At the MACE-MPA-0 (machine-learned potential) level, Mn2CoAl in F-43m (-1% uniaxial strain along [001]) shows a cell volume per atom of 12 A^3/atom.